Simulation summary

LaLuO₂S (P3m1, trigonal), biaxial ε∥ = -1.5%, (0001) plane
functional: PBE
a-axis lattice constant: 3.905 Å
calculated density: 5.782 g/cc
mean NN distance: 2.231 Å
longest center-to-vertex distance in the O coordination polyhedron: 2.335 Å
relative change in the (0001) interplanar spacing: 1.999 %